Calculated properties

crystal, theory, remark, Si-H distance in the transition state (breaking bond) [Å], magnitude of the transition state's imaginary frequency (rigid slab) [cm-1], net Bader charge on the adsorbate in the transition state [e], zero-point correction to the forward barrier [eV]
"loss of one H atom from adsorbed SiHI3 to the surface, forming SiI3* and H*, on Si-terminated TaSi2(10-12)", rev-vdW-DF2, -, 1.60, 161, -0.22, -0.03
SiHF2* → SiF2* + H* on the Si-terminated tetragonal WSi2(112) surface, rev-vdW-DF2, -, 1.69, 87, -0.34, -0.07
reaction cyclo[CH(SiH2)CHCHCHCH]* → cyclo[CH(SiH)CHCHCHCH]* + H* on Si-terminated hexagonal MoSi2(10-11), rev-vdW-DF2, -, 2.12, 472, -1.25, -0.05
"loss of one H atom from adsorbed SiH2Br2 to the Mo(110) surface, leaving SiHBr2* and H*", rev-vdW-DF2, it probably has a faster way to split; the saddle is mainly another motion than the bond's breaking; further bonds break past the saddle, 1.67, 64, -0.95, -0.05